{"compound": "hydroxylated wurtzite ZnO(0001), with 5.6 bridging OH per nm²", "system": "Si atom (in H8NSi3; bonded to 2 H and N, and to O of the surface; Si-N 1.76 Å, Si-surface O 1.69 Å) of reacted trisilylamine (split into H8NSi3 (on O and Zn) and H (on Zn)), coverage 0.92 per nm²", "method": "PBEsol ΔSCF on r2SCAN+rVV10 geometries", "remark": "not checked against measurements; the slab has an unscreened polarization field; other products may be lower", "Si 2p3/2 photoelectron binding-energy shift ΔEb, taking Si bonded to 3 H and N in gaseous SiH3(NSi2H6) as zero [eV]": -2.25}